Computed values

Calculations on tetragonal AgLiSO4 (I-4, no. 82) with r2SCAN+rVV10 yield a volume of 12 Å³/atom.